* Mg1 P2 Pd5 Sr1 (space group P4/mmm, No. 123): DFT (r2SCAN) ε′(633 nm) -8.6, imaginary part of the dielectric function at 633 nm 21
* Cs6 Ga1 K3 Sb4 (space group P6₃/mmc, No. 194): r²SCAN+rVV10 splitting of the top two valence bands 0.00 eV
* Ag1 Au1 La1 Si2 (space group I4̄m2, No. 119): DFT (r2SCAN) Fermi-level density of states 0.25 per eV per atom
* C13H10O4 (space group P-1): r²SCAN+rVV10 electron effective mass at 10° from [011̄] 2.6 m0, effective mass of electrons at an angle of 11° to the crystallographic a axis 7.7 m0, electron effective mass at 7° from [11̄1̄] 21 m0
* La2Ir3Al5 (space group Ibam): DFT (r2SCAN) unscreened Drude ħω_p 2.43 eV, smallest principal Drude plasma energy ħω_p 2.10 eV, lowest plasmon excitation energy 15.15 eV, solar absorptance at zero transmittance 48 %, daylight transmittance of a 10 nm film 32 %, energy width ΔE of the hyperbolic window 0.00 eV
* Co4 La3 (space group Immm, No. 71): DFT (r2SCAN) lanthanum 5d density of states at the Fermi energy per eV per lanthanum atom 0.29, lanthanum 4f density of states at the Fermi energy per eV per lanthanum atom 0.023, cobalt 3d density of states at the Fermi energy per eV per cobalt atom 0.23
* B2 Cr1 Fe5 Sc2 (space group P42₁2, No. 90): DFT (r2SCAN) formation enthalpy -0.1 eV/atom
* Mn1 Ni2 Pt9 (space group P4/mmm, No. 123): DFT (r2SCAN) mean atoms-in-molecules (AIM) basin volume for Mn 9.4 Å^3, mean atoms-in-molecules (AIM) basin volume for Ni 9.9 Å^3, mean atoms-in-molecules (AIM) basin volume for Pt 16.1 Å^3
* Cl9 K3 Mn2 Na1 (space group P3̄m1, No. 164): r²SCAN+U+rVV10 mean atoms-in-molecules (AIM) basin volume for K 22.9 Å^3, mean atoms-in-molecules (AIM) basin volume for Na 8.0 Å^3, mean atoms-in-molecules (AIM) basin volume for Mn 10.0 Å^3, mean atoms-in-molecules (AIM) basin volume for Cl 30.9 Å^3
* Fe3 Mn1 Zr4 (space group P4/mmm, No. 123): DFT (r2SCAN) Fermi-level density of states 0.97 per eV per atom
* Ca2 F1 Mo1 O4 (space group C2/m, No. 12): hybrid DFT (HSE06) computed smallest direct gap 2.76 eV
* Ir2 Nb1 W1 (space group P4/mmm, No. 123): DFT (r2SCAN) Nb 4d orbital occupancy per atom 4.2, occupied Nb 4d band centre relative to E_F -2.93 eV, W 5d orbital occupancy per atom 4.9, occupied W 5d band centre relative to E_F -2.85 eV, Ir 5d orbital occupancy per atom 7.8, occupied Ir 5d band centre relative to E_F -3.37 eV
* Na1 O6 Pb2 Sc1 (space group R3, No. 146): DFT (r2SCAN) first-neighbor distance r(Sc–O) 2.09 Å, first-neighbor distance r(Pb–O) 2.13 Å, first-neighbor distance r(Na–O) 2.28 Å
* Fe1 In1 Rh2 (space group Fm3̄m, No. 225): DFT (r2SCAN) V/N 15 Å³ per atom
* Hf3Pd2Cu (space group P4/mmm): DFT (r2SCAN) Hf 5d orbital occupancy per atom 3.0, occupied Hf 5d band centre relative to E_F -2.57 eV, Pd 4d orbital occupancy per atom 9.1, occupied Pd 4d band centre relative to E_F -4.13 eV, Cu 3d orbital occupancy per atom 9.6, occupied Cu 3d band centre relative to E_F -3.49 eV
* Mg2Co3P (space group P63/mmc): DFT (r2SCAN) magnitude of the Co quadrupole coupling constant 21.9 MHz, Co NQR frequency ν_NQR (highest line) 4.54 MHz, P-site V_zz -2.73 ×10²¹ V/m², P quadrupolar asymmetry parameter η_Q 0.00